First-principles data

SrPbSn2O6 (P4/mmm) / r2SCAN meta-GGA / density 7.749 g/cm³ / lattice constant a 4.068 Å / mean distance from the Sn site to its 6 nearest neighbours 2.034 Å
In2Al2PSb3 (R3m) / PET-OMAD-S (machine-learned potential) / formation energy -0.11 eV per atom
TaW3S4Se4 (P3m1) / PBE+D3(BJ) / volume 19.0 Å³ per atom
IrPtNi2Si4 (Pm) / DFT-LDA (remark: doubtful: it includes the strain energy of another functional's geometry) / formation energy -0.65 eV per atom